formula & space group & system & functional & remark & result & expt. \\
\hline
Cu$_3$SbTe$_4$ & P-43m & - & SCAN & - & density of states within about 0.2 eV of the Fermi level 0.379 states/eV per atom & - \\
PtNi$_3$Si$_2$ & P-6m2 & at 3 GPa & WC & - & volume 11.8 Å³ per atom & - \\
Si2H12B2N2 & P21/c & - & rVV10 & - & electron effective mass 0.99 electron masses & - \\
MgAl2GeO6 & P-3m1 & - & r2SCAN+D3(BJ) & - & electron effective mass 0.45 electron masses & - \\
CaZrTeO$_6$ & P312 & - & AM05 & - & theoretical smallest direct gap 3.033 eV & - \\
vanadium monoselenide & P6$_3$/mmc & -2.4% biaxial strain in the (10-10) plane & v2-sregTM & not the ground state & density of states within about 0.2 eV of the Fermi level 0.456 states/eV per atom; mean Fermi velocity 3.360 10⁵ m/s; spin polarisation near the Fermi level 16.79 %; largest spin moment on one atom 2.329 μB & - \\
MnNiV$_2$O$_7$ & C2 & -3% uniaxial strain along [001] & GGA-PBEsol & not the ground state & largest spin moment on one atom 3.852 μB; energy relative to the unstrained cell 3.661 meV/atom; uniaxial stress, positive in tension -3.299 GPa & - \\
In$_6$AlSb$_7$ & R3m & -2% uniaxial strain along [0001] & r²SCAN & - & energy relative to the unstrained cell 3.349 meV/atom; uniaxial stress, positive in tension -1.533 GPa & - \\
HgAlGaSe$_2$Te$_2$ & C2 & - & MACE-MPA-0+D3(BJ) (machine-learned potential) & - & bulk modulus 37 GPa & - \\
Na$_2$GeI$_4$ & I4/mmm & - & r²SCAN & - & formation energy -0.96 eV per atom & - \\
Nb$_2$Mo$_2$CN$_3$ & P3m1 & -1.2% uniaxial strain along [0001] & r²SCAN & - & lattice constant a 2.932 Å; lattice constant c 11.36 Å; density 8.474 g/cm³; mean distance to the nearest neighbour 2.179 Å; shortest distance from N to its first shell of neighbours 2.147 Å; longest distance from N to its first shell of neighbours 2.297 Å & - \\
SiO2 & P6322 & - & GGA-PBEsol & doubtful & hole mass (harmonic mean over directions) 1.660 m_e & - \\
Y$_2$ScCu$_9$ & R-3m & - & SevenNet-0 (machine-learned potential) & without LO-TO splitting & highest zone-center phonon 270 cm⁻¹ & - \\
Sn$_2$Ge$_3$S$_5$ & Immm & - & PET-OMAD-S (machine-learned potential) & - & volume 20.9 Å³ per atom & - \\
Mo$_2$RhNi & P4/mmm & - & MACE-MPA-0 (machine-learned potential) & - & elastic constant C44 150.4 GPa; Poisson's ratio (Hill average) 0.309; longitudinal speed of sound in a polycrystal 6.333 km/s; transverse speed of sound in a polycrystal 3.330 km/s; elastic Debye temperature 459.6 K & - \\
Hf3SiC & Cmcm & -2.4% biaxial strain in the (001) plane, other dimensions held & PET-OMAD-S (machine-learned potential) & - & energy relative to the unstrained cell 20.89 meV/atom; mean in-plane stress, positive in tension -9.145 GPa & - \\
AlSc$_2$InN$_4$ & P2/m & - & B3LYP & - & theoretical band gap 3.04 eV & - \\
VSn$_3$S$_3$Se$_5$ & Pm & - & r2SCAN+rVV10 & - & spin polarisation near the Fermi level 57.29 %; largest spin moment on one atom 1.258 μB & - \\
K$_6$AsBi & P-6m2 & +0.5% biaxial strain in the (10-10) plane & r²SCAN & - & volume 41.5 Å³ per atom & - \\
ScPt$_6$Zn & P4/mmm & - & SevenNet-l3i5 (machine-learned potential) & - & elastic constant C44 77.39 GPa; Poisson's ratio (Hill average) 0.355; longitudinal speed of sound in a polycrystal 4.141 km/s; transverse speed of sound in a polycrystal 1.961 km/s; elastic Debye temperature 262.1 K & - \\
TiRhPdGa & F-43m & - & HSE & - & density of states within about 0.2 eV of the Fermi level 0.562 states/eV per atom; mean Fermi velocity 4.479 10⁵ m/s & - \\
8H-silicon carbide & - & - & evGW0@r2SCAN & - & theoretical smallest direct gap 3.909 eV; median energy of the optical transitions 8.671 eV & SiC (3C, F-43m): smallest direct gap = 6.0 eV (298 K) \\
Pt$_8$Al & I4/mmm & -3% uniaxial strain along [001], other dimensions held & GGA-PBEsol & - & density of states within about 0.2 eV of the Fermi level 0.877 states/eV per atom; energy relative to the unstrained cell 15.09 meV/atom; uniaxial stress, positive in tension -11.29 GPa & - \\
Ba$_3$Ag$_2$P$_4$ & C2/m & - & r²SCAN & - & lowest optical phonon at the zone centre (negative if imaginary) -71.07 cm⁻¹ & - \\